PaCo3P in I4mm, no. 107 was studied in r2SCAN meta-GGA, where its ρλ along the worst axis equals 65.4 ×10⁻¹⁶ Ω m².
Ti5MoSn2 in I4/mmm, no. 139 was studied in r2SCAN meta-GGA, where its ρλ along the worst axis equals 25.6 ×10⁻¹⁶ Ω m².
ordered YGe0.25Si0.75 in Pmm2, no. 25 was studied in r2SCAN meta-GGA, where its ρλ along the worst axis equals 71.4 ×10⁻¹⁶ Ω m².
naldrettite (Pd2Sb) was studied in r2SCAN meta-GGA, where its ρλ along the worst axis equals 30.1 ×10⁻¹⁶ Ω m².
Within r2SCAN meta-GGA, Sc3Ru4Sn in R-3m, no. 166 is found to have a ρλ along the worst axis of 13.5 ×10⁻¹⁶ Ω m².
Within r2SCAN meta-GGA, BaCu4Sb2 in R-3m, no. 166 is found to have a ρλ along the worst axis of 32.6 ×10⁻¹⁶ Ω m².
Within r2SCAN meta-GGA, Hf6TiSb2 in P-62m is found to have a ρλ along the worst axis of 119 ×10⁻¹⁶ Ω m².
Within r2SCAN meta-GGA, La6Zn5Si in Cmmm, no. 65 is found to have a ρλ along the worst axis of 31.7 ×10⁻¹⁶ Ω m².
Ni5RuGa6 in Cmmm, no. 65 was studied in r2SCAN meta-GGA, where its ρλ along the worst axis equals 13.9 ×10⁻¹⁶ Ω m².
Within r2SCAN meta-GGA, CaMg14Sb in Amm2, no. 38 is found to have a ρλ along the worst axis of 22.9 ×10⁻¹⁶ Ω m².
La2FeSn4 in Amm2, no. 38 was studied in r2SCAN meta-GGA, where its ρλ along the worst axis equals 78.2 ×10⁻¹⁶ Ω m².
TiNiP in P-62m was studied in r2SCAN meta-GGA, where its ρλ along the worst axis equals 27.7 ×10⁻¹⁶ Ω m² and its current spin polarization equals 3 %.